Computed values

## hydroxylated (101) face of α-cristobalite (SiO2) bearing 4.9 Q³ silanols per nm², etch step (*O)2Si(OH)2 + HCOOH(g) → (*O)Si(OCHO)(OH)2 + *OH (HCOOH breaking the Si-O back bond; once the site has reacted with 1 H2O), A_cell = 1.63 nm²
HSE06-D3(BJ)//r2SCAN+rVV10 results
remark: not checked against measurements
pre-reaction adsorption energy (negative = favorable): -0.85 eV
ΔE (separated reactants → product): 0.06 eV
E(product) − E(separated reactants) at the best site found: -0.26 eV

## Si(111), with one Br on each top Si atom, etch step (*Si)3SiBr + Br2(g) → (*Si)2SiBr2 + *SiBr (Br2 breaking the Si-Si back bond), 1.15 nm² cell
r2SCAN+rVV10 results
remark: not checked against measurements
pre-reaction adsorption energy, negative for a bound state: -0.23 eV

## Si0.5Ge0.5(100)-(2×1) slab with every dimer atom bonded to a single Cl, etch step (*Si)2(*SiCl)GeCl + Cl(g) → Ge-Cl-Si, with the radical bridging the two atoms whose bond has parted (Cl• breaking the Ge-Si dimer bond, from the Ge side), Ge site with initial d(Ge–Cl) = 2.16 Å and d(Ge–Si) = 2.40, 2.41, 2.46 Å, 1.22 nm² supercell
RPBE//r2SCAN+rVV10 results
remark: not checked against measurements; one random arrangement of the alloy; without the halogen atom's spin-orbit coupling
pre-reaction adsorption energy, negative for a bound state: -0.10 eV